Calculated properties

| crystal | method | remark | energy change upon incorporation by exchange with a surface atom [eV] |
|---|---|---|---|
| a single Ir adatom on Al(111) under 1.5% of biaxial tension | r²SCAN+rVV10 | the adatom is metastable, as it's lower once it enters or rearranges the surface; it's partly embedded in the top layer | -1.807 |
| one adsorbed Co atom on a (110)-oriented Cu substrate compressed by 1.5% along both in-plane directions | r²SCAN+rVV10 | - | -0.030 |
| a single Ta adatom on Au(111) under 3% of biaxial compression | r²SCAN+rVV10 | the adatom is only metastable, as it can enter the surface; the adatom is metastable, as it's lower once it enters or rearranges the surface; functionals disagree on its spin | -3.158 |
| a single Pt adatom on Pd(100) | PBEsol | - | -0.447 |
| Ir/Mo(100) (single adatom) | PBEsol | - | -0.291 |
| Ti/Rh(100) (single adatom) | r²SCAN+rVV10 | the program warned about an electronic state | -0.012 |